DFT results

Calculations on the gas-phase reaction SeCl(OEt) → SeCl + OEt with PBE0-D3(BJ) yield a Se-O distance to the leaving ligand in the reactant of 1.761 Å, a total Wiberg-Mayer bond order to the leaving ligand of 0.93, a relaxed force constant of the bond that breaks of 379 N/m, a Bader charge on the leaving ligand in the reactant of -0.44 e and an electronic dissociation energy to unrelaxed fragments of 255 kJ/mol.
Calculations on solid C12H27B (SMILES CC(C)(C)B(C(C)(C)C)C(C)(C)C) (molecular crystal, space group P63) with PBE0-D4//rev-vdW-DF2 (remark: the same calculation in rev-vdW-DF2 missed its lab check on differences between like compounds; melting and decomposition are ignored) yield a log10 of the vapor pressure in Pa (0 °C) of 3.6, a log10 of the vapor pressure in Pa (25 °C) of 4.5, a log10 of the vapor pressure in Pa (50 °C) of 5.3, a log10 of the vapor pressure in Pa (100 °C) of 6.5 and a sublimation temperature at a vapor pressure of 1 Torr of 242 K.
Calculations on initially clean diamond(100)-(2×1) with symmetric dimers after adsorption of 15.8 H atoms per nm² (lateral cell area of 1.01 nm²) with r2SCAN+rVV10 (remark: r2SCAN+rVV10's magnetism here may be an artefact; this method missed its lab check on level shifts) yield a shift of the vacuum level from the unmodified surface (against the potential deep in the slab) of -2.62 eV.
With transition-state theory on r2SCAN+rVV10, we obtain for Ge2H6 adsorbed on amorphous Si3N4 with 4.3 NH2 and 4.3 NH per nm² (1.16 nm² cell) (remark: not checked against measurements; one patch of a glass that a learned potential made; the slab has a lower form) a Arrhenius activation energy of molecular desorption (250 °C) of 0.39 eV, a log10 of the prefactor of molecular desorption in s⁻¹ (250 °C) of 16.0, a log10 of the rate constant of molecular desorption in s⁻¹ (150 °C) of 11.4, a log10 of the rate constant of molecular desorption in s⁻¹ (250 °C) of 12.3 and a log10 of the rate constant of molecular desorption in s⁻¹ (350 °C) of 12.9.